Computed values

compound & space group & case & theory & Fermi contact hyperfine coupling a$_{iso}$ of ¹⁷O [MHz] & oxygen-17 anisotropic hyperfine constant b, defined by A∥ = a + 2b [MHz] & electric quadrupole interaction constant eQV_zz/h of O-17 [MHz] & net spin within the atom's Voronoi cell [electrons] \\
\hline
alpha-quartz silicon dioxide & P3$_{2}$21 & germanium-carbon pair (Ge$_{\mathrm{Si}}$–C$_{\mathrm{O}}$), charge 0, spin 1, about C1 symmetry, nucleus: O with 1 Si at 1.61 Å and 1 Ge at 1.74 Å, 2.96 Å from the atom with the most spin & PBEsol on HSE06 geometries & -7.58 & -3.07 & -6.17 & 0.040 \\